Calculated properties

crystal; symmetry; case; theory; result
tetragonal Ru3Ti5; P4/mmm; +2.4% equibiaxial strain in (100); HSE; density of electronic states g(E) within roughly 0.2 eV on either side of the Fermi level 0.534 states/eV per atom
VPd3; Pm-3m; -; r2SCAN-L; calculated electronic band gap 0.00 eV